Computed values

[r²SCAN+rVV10 shifted to the HSE06 gap] Cl6Ge2Zn in C2/c: 589 nm refractive index for polarization 56° off the c-axis = 2.02, real part of the refractive index for E ∥ b at 589 nm = 2.02, n(589 nm) at 23° from the a axis = 2.08
[r²SCAN+rVV10] Ca5Se8Y3 in R-3m: plasma frequency = 3.86 eV, RMS Fermi velocity = 6.59 ×10⁵ m/s, product of electrical resistivity ρ and carrier mean free path λ = 23.0 ×10⁻¹⁶ Ω m², min. plasma freq. = 3.43 eV, highest plasma frequency ωp in any direction = 4.06 eV, ρλ product along the best axis = 21.6 ×10⁻¹⁶ Ω m²
[r²SCAN+rVV10] OF2 in Pnma: O 2p electron count per atom (filled states) = 3.6, occupied O 2p band centre relative to the VBM = -4.86 eV, F 2p electron count per atom (filled states) = 4.9, occupied F 2p band centre relative to the VBM = -4.55 eV
[DFT-r2SCAN] AgMg2Sn in P4/mmm: free-carrier plasma energy without interband screening = 7.43 eV, lowest plasmon excitation energy = 12.36 eV, −ε1/ε2 at 633 nm = 0.29, solar absorptance αs (opaque) = 28 %, visible light transmittance of a 10 nm film = 15 %, width of the photon-energy range with hyperbolic dispersion = 0.00 eV